Task: estimate the LAK result for Al1 P1 Si1 (space group Pnma).
Answer: mass per unit volume 2.28 g/cm³ and formation energy with respect to competing phases 122 meV/atom

Q: What does r2SCAN+rVV10 give for Ba1 Ge1 Mg1 (space group P4/nmm)?
A: The magnetic moment per atom is 0.00 μ_B/atom.

Q: What does DFT-r2SCAN give for Co2 Na2 O7 Si2 (space group C2)?
A: The mass per unit volume is 3.33 g/cm³ and the cohesive energy of the solid is 5.34 eV/atom.

Q: What does r2SCAN+U give for CaMoF6 (space group P42/mcm)?
A: The magnetic moment per atom is 0.00 μ_B/atom.